DFT results

Calculations on Ag2CdSiS4 (space group Pmn21) with strained cells' stresses (r2SCAN) yield a longitudinal modulus used as AMSET input of 82 GPa.
With strained cells' stresses (r2SCAN), we obtain for Ga4Sb2SnTe (space group No. 121) a longitudinal modulus used as AMSET input of 89 GPa.
Calculations on As2CuGa3Se2 (space group No. 115) with strained cells' stresses (r2SCAN+rVV10) yield a longitudinal modulus used as AMSET input of 125 GPa.
With strained cells' stresses (r2SCAN+rVV10), we obtain for NaTl3Te2 (space group C2/m) a longitudinal modulus used as AMSET input of 18 GPa.
With strained cells' stresses (r2SCAN), we obtain for BeO2Zn (space group No. 122) a longitudinal modulus used as AMSET input of 301 GPa.
Calculations on byströmite (MgO6Sb2) with strained cells' stresses (r2SCAN) yield a longitudinal modulus used as AMSET input of 330 GPa.
With strained cells' stresses (r2SCAN+rVV10), we obtain for BiGeTe3 (space group P-31m) (temperature: 600, bands: hse06, carriers: electrons, doping: 19) a longitudinal modulus used as AMSET input of 41 GPa.
With strained cells' stresses (r2SCAN+rVV10), we obtain for As3ClSr5 (space group No. 193) a longitudinal modulus used as AMSET input of 74 GPa.
With strained cells' stresses (r2SCAN+rVV10), we obtain for S4Sn3Sr (space group No. 6) a longitudinal modulus used as AMSET input of 75 GPa.
With strained cells' stresses (r2SCAN), we obtain for MgSeTeZn (space group No. 156) (temperature: 900, bands: hse06, carriers: electrons, doping: 19) a longitudinal modulus used as AMSET input of 75 GPa.
Calculations on AlTe (space group P63/mmc) with strained cells' stresses (r2SCAN+rVV10) yield a longitudinal modulus used as AMSET input of 46 GPa.
With strained cells' stresses (r2SCAN), we obtain for O6PdSr4 (space group No. 167) a longitudinal modulus used as AMSET input of 177 GPa.
Calculations on BiRhO3 (space group Pnma) with strained cells' stresses (r2SCAN) yield a longitudinal modulus used as AMSET input of 284 GPa.
Calculations on Ca2P2Se6 (space group No. 14) (temperature: 600, carriers: electrons, doping: 19) with r2SCAN yield a longitudinal modulus used as AMSET input of 57 GPa.
With strained cells' stresses (r2SCAN+rVV10), we obtain for rock-salt SeSr (space group No. 225) a longitudinal modulus used as AMSET input of 88 GPa.
With strained cells' stresses (r2SCAN), we obtain for ordered Mg0.125Zn0.875O (space group No. 156) a longitudinal modulus used as AMSET input of 204 GPa.
Calculations on CsNaTe (space group No. 129) with strained cells' stresses (r2SCAN+rVV10) yield a longitudinal modulus used as AMSET input of 27 GPa.
With strained cells' stresses (r2SCAN), we obtain for Ge3P4 (space group No. 215) a longitudinal modulus used as AMSET input of 129 GPa.
Calculations on Be4CdTe5 (space group No. 82) (temperature: 900, bands: hse06, carriers: electrons, doping: 19) with strained cells' stresses (r2SCAN+rVV10) yield a longitudinal modulus used as AMSET input of 101 GPa.
Calculations on Ba3CeS7 (space group No. 44) with strained cells' stresses (r2SCAN+rVV10) yield a longitudinal modulus used as AMSET input of 79 GPa.
With strained cells' stresses (r2SCAN), we obtain for As4BeMgSi2 (space group No. 82) (temperature: 900, bands: hse06, carriers: holes, doping: 19) a longitudinal modulus used as AMSET input of 132 GPa.
With strained cells' stresses (r2SCAN), we obtain for pyrite-type MgSe2 (temperature: 900, bands: hse06, carriers: holes, doping: 19) a longitudinal modulus used as AMSET input of 100 GPa.
With strained cells' stresses (r2SCAN+rVV10), we obtain for chalcopyrite As2BeSn (space group No. 122) (temperature: 900, bands: hse06, carriers: holes, doping: 19) a longitudinal modulus used as AMSET input of 132 GPa.
Calculations on GeS4Zn2 (space group No. 82) (temperature: 300, bands: hse06, carriers: electrons, doping: 19) with strained cells' stresses (r2SCAN) yield a longitudinal modulus used as AMSET input of 92 GPa.
With strained cells' stresses (r2SCAN+rVV10), we obtain for Sr3TaAs3O (space group Pnma) a longitudinal modulus used as AMSET input of 81 GPa.
Calculations on Au3La3Sb4 (space group No. 220) with strained cells' stresses (r2SCAN+rVV10) yield a longitudinal modulus used as AMSET input of 139 GPa.
Calculations on LiO3V (space group No. 148) with strained cells' stresses (r2SCAN) yield a longitudinal modulus used as AMSET input of 175 GPa.
With strained cells' stresses (r2SCAN+rVV10), we obtain for 1T-HfSe2 (temperature: 600, bands: hse06, carriers: holes, doping: 19) a longitudinal modulus used as AMSET input of 68 GPa.
With strained cells' stresses (r2SCAN+rVV10), we obtain for AgZnGaTe3 (space group C2221) (temperature: 600, bands: hse06, carriers: holes, doping: 19) a longitudinal modulus used as AMSET input of 77 GPa.
Calculations on stannite-type Ag2S4SnZn with strained cells' stresses (r2SCAN) yield a longitudinal modulus used as AMSET input of 86 GPa.
Calculations on Cu2In2MgS5 (space group No. 8) with strained cells' stresses (r2SCAN) yield a longitudinal modulus used as AMSET input of 103 GPa.
With strained cells' stresses (r2SCAN+rVV10), we obtain for CuRb2TaTe4 (space group No. 70) (temperature: 600, bands: hse06, carriers: electrons, doping: 19) a longitudinal modulus used as AMSET input of 27 GPa.